Computed values

Compound  Space group  Case  Theory  Remark  Result
Cu2AlGaO4  P-3m1  neutral O interstitial, 32-atom cell  DFT-PBEsol  -  maximum host-atom displacement 0.182 Å
fcc Cu  -  (110) slab, 7.5 Å thick  DFT-PBEsol  doubtful  density of states within about 0.2 eV of the Fermi energy 0.387 states/eV per atom